Crystal, Space group, Case, Method, Remark, Result
Si40C44H60 model of a-SiC:H at 42 at% H, -, "reaction Si-Si + NH3 → Si-NH2 + H-Si of one molecule with one Si-Si bond, at one 2.21 Å bond picked as typical, with the attacked Si bonded to 1 H, 2 C and 1 Si, and the leaving Si to 3 C and 1 Si at angles of 88°, 100° and 115° to the bond, with the molecule beside it, before it reacts", r2SCAN+rVV10, the glass is a bond-switching model, Bader charge on the attacked Si atom 1.67 e; Bader charge on the leaving Si atom 2.29 e; Bader charge of the nitrogen from the molecule -1.17 e; net Bader charge on the transferring H 0.39 e
CuAl2, "I4/mcm, tetragonal", "rhodium diffusion via vacancies, substituting for Al, as a complex with a vacant Al site", r2SCAN meta-GGA, not checked against measurements, "vacancy–solute binding energy, positive for attraction 0.15 eV"
gaseous Mo(NtBu)Br⁻, -, anion of: bromo(tert-butylimido)molybdenum, ωB97M-V//ωB97X-D3(BJ), -, spin multiplicity of the lowest electronic state 3
diamond cubic Si, "Fd-3m, cubic", "defect pair of a hydrogen interstitial and an iron interstitial, net magnetization 2 μB (q = +1), 3 μB (q = 0), metastable geometry for q = +1", HISS, "such barriers missed their lab check, and real ones can be far lower", "activation barrier for capture of an electron at charge +1, Marcus model 1.85 eV; hole capture barrier Eb (classical, CCD, initial charge state q = 0) 0.25 eV; Eb (Marcus), hole capture, q = 0 0.15 eV"
amorphous phase of In-Ga-Zn-O with 2:1:2 cation stoichiometry, -, "O atom (bonded to 1 In and 2 Zn at 1.89 to 2.08 Å), melt-quench model no. 1, without defects", LAK on r2SCAN geometries, such values missed their lab check; a learned potential made the glass, nuclear quadrupole coupling constant C_Q of ¹⁷O 4.12 MHz
Si-N cleavage reaction in silicon nitride wet etching by aqueous OH⁻ (model cluster Si(NH2)3-NHSiH3), -, "3 additional explicit H₂O, etchant at 1 mol L⁻¹, associative reaction path", PBE0-D3(BJ)/SMD//B3LYP-D4, this method missed its lab check, Gibbs free energy of the reactant complex relative to the separated reactants at 25 °C 23.7 kJ mol⁻¹; Gibbs free energy of the first transition state (Si-O bond formation) relative to the separated reactants at 25 °C 67.1 kJ mol⁻¹; ΔG of the first intermediate (adduct) vs. separated reactants at 25 °C 40.4 kJ mol⁻¹; Gibbs energy ΔG of transition state 2 (transfer of hydrogen) relative to the infinitely separated reactants at 25 °C 61.8 kJ mol⁻¹; ΔG(separated reactants → adduct Int2) at 25 °C 63.8 kJ mol⁻¹; G(product complex) − G(separated reactants) at 25 °C -13.7 kJ mol⁻¹
α-GaN, -, mercury-on-gallium substitution, HSE06 hybrid DFT, a charge may not be stable; not checked against measurements, most positive stable charge state 1 e; lowest stable charge state -1 e
"the aqueous conversion of [Co(C2H7NO)2(H2O)2]²⁺ (octahedral, quartet, ligand bound by 2 alcohol OH and 2 amine N, protonated at coordinated alcohol O ×2) to [Co(C2H7NO)2(H2O)4]²⁺ (octahedral, quartet, ligand bound by 2 amine N, protonated at alcohol O ×2)", -, "balanced by liquid water; ligand, in any protonation state: ethanolamine", ωB97M-V/SMD//B3LYP-D4 with 12 explicit outer waters and a learned potential's vibrations, not checked against measurements; unsure by about 10 kJ/mol, standard free energy change ΔG° at 25 °C 46.0 kJ mol⁻¹
amorphous In-Ga mixed oxide with a molar In-to-Ga ratio of 3:1, -, "O atom (bonded to 2 In and 2 Ga; to 1 In and 2 Ga without the defect; 2.70 Å from the defect) at an O vacancy holding one H (charge +1; as H on metal; the missing O was bonded to 3 In and 1 Ga; nearest metals Ga at 1.8 Å, In at 2.3 Å, In at 2.4 Å, In at 2.8 Å and In at 3.7 Å)", r2SCAN meta-GGA, "not checked against measurements; a learned potential made the glass; without the cell's charged background, about 0.2 eV higher per unit of positive charge; with the core hole its sign may differ", initial-state contribution to the O 1s binding energy shift from the average over O atoms in the defect-free film 0.71 eV; initial-state oxygen 1s core-electron binding energy minus that of the same atom without the defect 0.10 eV
surface reaction CH2CO_ads → CH2_ads + CO_ads over Pt(111), -, -, rev-vdW-DF2, -, C–C distance at the transition state (breaking bond) 2.15 angstrom; magnitude of the TS imaginary frequency with the slab atoms held fixed 469 cm⁻¹; transition-state net Bader charge of the adsorbate -0.03 e; zero-point vibrational energy correction to the forward reaction barrier -0.08 eV
HfZrO4, "Pc, monoclinic", "defect pair of an oxygen interstitial and a hydrogen interstitial, polar orthorhombic phase, Hf and Zr in alternate (001) planes, charge -3, atom: Zr with 1 H at 1.93 Å and 8 O at 2.06 to 2.76 Å, 1.9 Å from the defect", r2SCAN meta-GGA, -, ground-state Bader charge of Zr 2.56 e; Bader charge difference Δq of Zr (defective minus pristine crystal) -0.11 e
amorphous SiO2 surface at a coverage of 4.1 OH per nm², -, "N atom (in C4H12NSi; bonded to H, C and Si; accepting an H bond from O) of the adsorbed product of the step O-H* + SiH2(NHtBu)2 → O-SiH2(NHtBu)* + tBuNH2, coverage 0.69 × 10¹⁴ cm⁻²", HSE06 ΔSCF on r2SCAN+rVV10 geometries, "not checked against measurements; one small patch, and a learned potential made the glass; the surface is metastable, as it has a lower form; the product may have lower forms", "core-level N 1s binding-energy shift (relative to N bonded to H, C and Si in gaseous SiH2(NHtBu)2) 0.74 eV"
wurtzite AlN with Mg on 33.3% of the cation sites and Ta on 16.7% of the cation sites, -, "stress-free, one quasi-random Al24Mg16Ta8N48 cell, single domain", r2SCAN meta-GGA, not checked against measurements, "piezoelectric stress constant e31 -0.56 C m⁻²; piezoelectric stress constant e15 -0.18 C m⁻²; piezoelectric stress constant e31,f of a clamped thin film -2.55 C m⁻²"
"tetragonal (P42/nmc) HfO2:V,N with V at a cation-site fraction of 3.12% and N at an anion-site fraction of 1.56%", -, "unstressed, disorder represented by a single Hf31VO63N quasirandom cell", r2SCAN+rVV10, "the tetragonal cell is distorted, and is tetragonal only on average", "mean V charge state from Bader partitioning, positive for electron loss 2.21 e; mean Hf charge state from Bader partitioning, positive for electron loss 2.73 e; mean O charge state from Bader partitioning, positive for electron loss -1.36 e; mean N charge state from Bader partitioning, positive for electron loss -1.34 e"
gaseous Ru(CNMe), -, name: (methyl isocyanide)ruthenium, binary-encounter-Bethe (BEB) theory on Hartree-Fock orbitals with an ωB97M-V threshold, not checked against measurements; Hartree-Fock's electronic state may differ from DFT's, total electron ionization cross section at 50 eV 13.9 Å²; total electron ionization cross section at 70 eV 14.4 Å²; total electron ionization cross section at 100 eV 13.9 Å²; total electron ionization cross section at 200 eV 11.1 Å²; total electron ionization cross section at 500 eV 6.55 Å²; total electron ionization cross section at 1000 eV 3.98 Å²
clean (001)-oriented C54 TiSi2 surface, -, "Ta atom (in C12H29N3Ta; bonded to 3 N, and to 2 Si and Ti of the surface) of reacted Ta(NtBu)(NEt2)3 (split into C12H29N3Ta (on Si and Ti) and C4H10N (on Si and Ti)), coverage 0.64 × 10¹⁴ cm⁻²", PBEsol ΔSCF on r2SCAN+rVV10 geometries, "its lab check passed, but had no case like this; the thin slab distorts; the surface is metastable, as it has a lower form; its calibration, in a metal, may not carry over; other products may be lower; less sure for a transition metal in a compound", Ta 4f7/2 core-electron binding energy (CEBE) from EF on a scale anchored to one measured line 23.10 eV
wurtzite Al0.75Sc0.25N with Ga on 25% of the cation sites, -, "stress-free, one quasi-random Al24Sc12Ga12N48 cell, uniform polarization reversal through the layered hexagonal structure", DFT-LDA, the same calculation in r2SCAN+rVV10 missed its lab check; real films switch at far lower fields, "theoretical intrinsic coercivity from the steepest slope of the polarization-reversal path, forward 18.6 MV/cm; backward-switching intrinsic Ec, from the steepest gradient of the energy–polarization path 18.4 MV/cm"
charge-compensated Y/Ga co-doped polar orthorhombic ZrO2 (Pca2_1) with Y on 3.12% and Ga on 3.12% of cation sites and vacancies on 1.56% of O sites, -, "unstressed, disorder represented by a single Zr30YGaO63 quasirandom cell", GGA-PBEsol, not checked against measurements, bulk modulus (Voigt–Reuss–Hill average) 203 GPa; GH 92 GPa
InGaZnO4 (amorphous), -, "In atom (neighbours O at 2.11, 2.15, 2.17, 2.19 and 2.24 Å; nearest metal Zn at 3.13 Å; 2.07 Å from the defect) with the most spin in its sphere at an O vacancy (charge +1; the missing O was bonded to 3 In and 1 Ga; nearest metals In at 2.1 Å, In at 2.3 Å, Ga at 2.3 Å, In at 2.5 Å and Ga at 3.4 Å)", HSE06 on r2SCAN geometries, not checked against measurements; a learned potential made the glass; it may ionize in a larger cell; this method's Ga and In couplings were 30 to 70% too small in two measured radicals; the isotropic part lacks core polarization; this form is never the stable one in HSE06, ¹¹⁵In Fermi contact hyperfine coupling 1544 MHz; ¹¹⁵In hyperfine coupling tensor principal component (smallest in magnitude) 1518 MHz; intermediate-magnitude principal value of the ¹¹⁵In hyperfine tensor 1519 MHz; largest-magnitude principal value of the ¹¹⁵In hyperfine tensor 1594 MHz
α-Al2O3, -, "sodium interstitial, q = +1, without phonon-carrier scattering, orientational average", HSE06 (partly with r2SCAN force constants) + T-matrix and Boltzmann transport, the same calculation in r2SCAN missed its lab check on dopants that give free carriers; the defect's scattering is probably a little low, "lattice thermal conductivity κL (300 K, 1e17 defects/cm³) 37.3 W/(m K); lattice thermal conductivity at 300 K for a defect concentration of 1 × 10¹⁸ cm⁻³ 37.3 W/(m K); 300 K lattice thermal conductivity at a defect density of 1E19 cm-3 36.6 W/(m K); phononic thermal conductivity at 300 K with 1 × 10²⁰ defects per cubic centimeter 32.3 W/(m K); kL (300 K, defect conc. 1e21 cm⁻³) 21.2 W/(m K)"
ytterbium-doped wurtzite GaN (16.7% of cation sites), -, "zero stress, one Ga40Yb8N48 SQS supercell, coherent switching path through the planar layered-hexagonal structure", GGA-PBEsol, not checked against measurements, "transition-state energy for polarization switching, relative to the initial polar state 330.1 meV per formula unit; E_reversed − E_initial (dopants fixed in place) 1.6 meV per formula unit; switched charge density along c divided by two (Ps) 122.2 μC/cm²"
clean (110) facet of W, -, "inhibitor layer of butylamine (bound by BuNH2 → C4H10N* + ½ H2), slab cell with a surface area of 1.48 nm²", RPBE//r2SCAN+rVV10, r2SCAN+rVV10 missed its lab check on layers' densities and losses; this form may be reached only by further steps, "saturation uptake per unit area, until sites run out or further molecules gain over 1.1 eV less than the first 5.4 molecules per nm²"
gaseous Zr(OEt)4, -, name: tetraethoxozirconium, binary-encounter-Bethe (BEB) theory on Hartree-Fock orbitals with an ωB97M-V threshold, not checked against measurements; Hartree-Fock's electronic state may differ from DFT's, Maxwellian-averaged ionization rate coefficient at an electron temperature of 2 eV 5.7e-16 m³/s; Maxwellian-averaged ionization rate coefficient at an electron temperature of 3 eV 4.9e-15 m³/s; Maxwellian-averaged ionization rate coefficient at an electron temperature of 5 eV 3.4e-14 m³/s; Maxwellian-averaged ionization rate coefficient at an electron temperature of 10 eV 1.9e-13 m³/s
the gas-phase dissociative electron attachment e⁻ + InH3(PH3) → InH2(PH3)⁻ + H, -, -, r2SCAN-D4//ωB97X-D3(BJ), not checked against measurements, 0 K thermochemical threshold energy 1.81 eV
bare Mo(110), -, "bis(tert-butylimido)bis(dimethylamido)molybdenum adsorbed on a full inhibitor layer of butylphosphonic acid (bound by BuPO3H2 → PC4H10O3* + ½ H2; 5.9 per nm²), less one molecule per cell,, 1.54 nm² cell", optB88-vdW//r2SCAN+rVV10, not checked against measurements; the reference layer relaxed to a lower form, ΔE_ads for the molecularly adsorbed state (negative = stable) -0.92 eV
In_Al substitutional defect at the 180° DW on (11-20) in wz-AlN, -, "inversion domain boundary of armchair type, q = 0, areal defect density 1/(107 Å²)", PBEsol on r2SCAN+rVV10 geometries, not checked against measurements, "E_bind (defect–wall, positive when attractive) 0.012 eV; energy difference between the two domains (absolute value) 0.000 eV"
amorphous Ga-Zn mixed oxide with a molar Ga-to-Zn ratio of 1:1, -, "Zn atom (neighbours O at 1.86, 1.92 and 1.97 Å; nearest metal Zn at 2.84 Å; 1.97 Å from the defect) at an O vacancy (charge +1; the missing O was bonded to 1 Ga and 3 Zn; nearest metals Zn at 1.9 Å, Zn at 2.0 Å, Zn at 2.1 Å, Ga at 2.1 Å and Ga at 3.2 Å)", HSE06 on r2SCAN geometries, a learned potential made the glass; this form is never the stable one in HSE06, l = 0 component of the spin population in the atom's PAW augmentation sphere 0.011 electrons; α minus β p-electron population in the atom's PAW sphere 0.018 electrons; on-site d spin population (PAW sphere) 0.010 electrons
intermediate of the gas-phase ligand exchange Cu(iPr-amd) + AlCl3 → CuCl + Al(iPr-amd)Cl2, -, "singlet, with both the old and the new bonds; iPr-amd: N,N'-diisopropylacetamidinate", ωB97X-D3(BJ), -, Al-N bond distance (bond that forms during the reaction) 1.88 angstrom; Al-N Mayer bond order (bond formed by the reaction) 0.84
single Li atom on freestanding 1T-PtS2 monolayer with two S vacancies at nearest sites on opposite faces, -, in its adsorbed configuration, r2SCAN+rVV10, -, "Bader effective charge of Li, positive for electron loss 0.91 e; site-projected moment of Li (Hirshfeld scheme) 0.00 μB; spin moment of the whole cell (N↑ − N↓) 1 μB; nearest-neighbor Li–S distance 2.55 angstrom; nearest-neighbor Li–Pt distance 2.68 angstrom"
gas-phase dissociative electron attachment e⁻ + AlMe3(OH2) → AlMe2(OH2)⁻ (as loosely held pieces) + CH3, -, -, r2SCAN-D4//ωB97X-D3(BJ), not checked against measurements, 0 K thermochemical threshold energy 2.76 eV
hydroxylated monoclinic ZrO2 (-111) facet with 4.5 μ-OH groups per nm², -, "C atom (in C5HF6O2; bonded to 3 F and C; one of 2 alike) of reacted hexafluoroacetylacetone (enol) (split into C5HF6O2 (on Zr) and H (on O)), coverage 0.75 × 10¹⁴ cm⁻²", HSE06 ΔSCF on r2SCAN+rVV10 geometries, "its lab check passed, but had no case like this; other products may be lower", "C 1s BE (vs. E_vac of the adsorbate-free surface, one-point calibration to experiment) 297.76 eV"
diffusion of the O self-interstitial along the Σ5 (210)[001] symmetric tilt grain boundary in rock-salt MgO, -, q = -2, r2SCAN meta-GGA, not checked against measurements; no finite-size charge correction, Em along [001] 0.14 eV; Em along [1-20] 1.78 eV; excess migration barrier over bulk for the easiest direction -0.20 eV